First-principles data

[DFT-PBEsol] AuZn5 (P21/m): density of states within about 0.4 eV of the Fermi level = 0.260 states/eV per atom
[HLE17] AlIn2Sb3 (Cmmm) (remark: doubtful: the cells may differ in a second way, such as a distortion that only some of them made, so their differences needn't come from the stated change): density of states within about 0.4 eV of the Fermi level = 0.558 states/eV per atom
[DFT-r2SCAN] ordered Hf0.5Zr1.5MoSi2 (Imma): density of states within about 0.4 eV of the Fermi level = 0.359 states/eV per atom, energy relative to the Amm2 order = 0.069 meV/atom
[DFT-r2SCAN] NV (I4/mmm), same cell size and shape as MnN: density of states within about 0.4 eV of the Fermi level = 0.947 states/eV per atom
[DFT-r2SCAN] CoRhRu6Sc8 (Cmmm), uniaxial strain ε = +3% along [010]: density of states within about 0.4 eV of the Fermi level = 0.698 states/eV per atom, energy relative to the unstrained cell = 9.147 meV/atom, uniaxial stress, positive in tension = 6.002 GPa
[DFT-r2SCAN] Cu8GaGe2 (Immm): density of states within about 0.4 eV of the Fermi level = 0.265 states/eV per atom, shear modulus (Hill average) = 41.02 GPa, Young's modulus (Hill average) = 111.4 GPa, Poisson's ratio (Hill average) = 0.358, longitudinal speed of sound in a polycrystal = 4.670 km/s, transverse speed of sound in a polycrystal = 2.199 km/s
[DFT-PBEsol] BeIn5O8 (F-43m): density of states within about 0.4 eV of the Fermi level = 0.115 states/eV per atom
[DFT (LDA)] GeSe3Sn2Te (P1): density of states within about 0.4 eV of the Fermi level = 0.370 states/eV per atom
[vdW-DF-C09] ordered VS0.5Se1.5 (Pmm2), same cell size and shape as Mo2SSe3: density of states within about 0.4 eV of the Fermi level = 0.469 states/eV per atom, spin polarisation near the Fermi level = -19.23 %, largest spin moment on one atom = 0.963 μB
[DFT (LDA)] Ag3Au8 (C2/m), ε_biax = +1.5% in the (001) plane (remark: doubtful: the k-mesh, or the interpolation on it, may be too coarse): density of states within about 0.4 eV of the Fermi level = 0.273 states/eV per atom
[DFT-PBEsol] As2Ga2In5Sb5 (R3m), P = 3 GPa: density of states within about 0.4 eV of the Fermi level = 0.058 states/eV per atom
[SOGGA] MnNi2PtW2 (P4mm), ε_biax = -1.6% in the (100) plane: density of states within about 0.4 eV of the Fermi level = 0.906 states/eV per atom, largest spin moment on one atom = 2.547 μB